Calculated properties

Ta$_4$NbW (P4/mmm)
functional: HSE06 hybrid DFT
remark: doubtful: it includes the strain energy of another functional's geometry
ΔE$_f$: -0.04 eV atom⁻¹

MgTaPt$_2$ (P4/mmm)
functional: r2SCAN meta-GGA
ΔE$_f$: -0.80 eV atom⁻¹

Mg$_5$TiIr$_6$ (Immm)
functional: HSE06 hybrid DFT
remark: doubtful: it includes the strain energy of another functional's geometry
ΔE$_f$: -0.58 eV atom⁻¹

La$_8$AuZn$_2$ (C2/m)
functional: PBEsol+D3(BJ)
remark: doubtful: it includes the strain energy of another functional's geometry
ΔE$_f$: -0.14 eV atom⁻¹

SrBiAsS6 (P312)
functional: TM
ΔE$_f$: -0.39 eV atom⁻¹

PtCuAl (P-3m1)
functional: vdW-DF2
remark: doubtful: it includes the strain energy of another functional's geometry
ΔE$_f$: -0.54 eV atom⁻¹

NiAs-type NbS (P6$_3$/mmc)
functional: r2SCAN+D3(BJ)-ATM
ΔE$_f$: -1.17 eV atom⁻¹

Ti$_2$InN (R3m)
functional: r2SCAN meta-GGA
ΔE$_f$: -1.19 eV atom⁻¹

TiMo$_4$S$_8$Se$_2$ (Cm)
functional: HSE06+D3(BJ)
remark: doubtful: it includes the strain energy of another functional's geometry
ΔE$_f$: -1.03 eV atom⁻¹

TaTiW4Re8 (Amm2)
functional: OFR2
remark: doubtful: it includes the strain energy of another functional's geometry
ΔE$_f$: 0.01 eV atom⁻¹

Ta$_3$Nb$_2$Mo (Cmmm)
functional: PET-OMAD-S (machine-learned potential)
ΔE$_f$: -0.06 eV atom⁻¹

BaSr2Cu (R-3m)
functional: MS1
remark: doubtful: it includes the strain energy of another functional's geometry
ΔE$_f$: 0.06 eV atom⁻¹

MgZr$_5$ScSn (Amm2)
functional: GGA-PBEsol
ΔE$_f$: -0.21 eV atom⁻¹

SrCaGe$_2$N$_2$ (P2$_1$/m)
functional: N12
ΔE$_f$: -0.50 eV atom⁻¹

Zr$_3$S$_2$Se$_3$Te (Cm), 2D form, 1L
functional: mBEEF
remark: doubtful: it includes the strain energy of another functional's geometry
ΔE$_f$: -1.45 eV atom⁻¹

Sc$_4$CuAg$_5$ (Cmmm)
functional: SG4
ΔE$_f$: -0.26 eV atom⁻¹

TiV$_3$Ru$_8$Ni$_4$ (I4/mmm)
functional: r2SCAN+rVV10
ΔE$_f$: -0.21 eV atom⁻¹

AgCuIn2TeS3 (Cm)
functional: GGA-PBEsol
ΔE$_f$: -0.39 eV atom⁻¹

Fe$_4$Ir$_7$Ni (P-3m1)
functional: PET-OMat-S (machine-learned potential)
ΔE$_f$: -0.02 eV atom⁻¹

LuSc$_3$HfN$_4$ (Cm)
functional: r2SCAN meta-GGA
ΔE$_f$: -1.89 eV atom⁻¹

Fe$_4$Pt$_3$Pd$_2$ (C2/m)
functional: r2SCAN meta-GGA
ΔE$_f$: -0.25 eV atom⁻¹

ScNbP (Pnma)
functional: GGA-PBEsol
ΔE$_f$: -1.14 eV atom⁻¹

HfAuCuZn (F-43m)
functional: r2SCAN meta-GGA
ΔE$_f$: -0.33 eV atom⁻¹

TaMo$_3$S$_6$Te$_2$ (Cm)
functional: rVV10
ΔE$_f$: -0.79 eV atom⁻¹